{"formula": "SnSrP2", "sg": "I-42d", "xc": "HSE06+D3", "calculated minimum direct band gap [eV]": 1.74, "density [g/cm3]": 4.30, "E_hull (compound itself excluded from the hull) [meV per atom]": 127}
{"formula": "VTiSrTl5S8", "sg": "P2_1", "xc": "HSE", "calculated minimum direct band gap [eV]": 2.34, "calculated SOC-corrected band gap [eV]": 2.16}
{"formula": "Mo3LuLiO8", "sg": "P6_3mc", "xc": "r²SCAN+U", "calculated minimum direct band gap [eV]": 2.09}
{"formula": "BiZnSb", "sg": "P4_12_12", "xc": "HSE", "calculated minimum direct band gap [eV]": 1.10}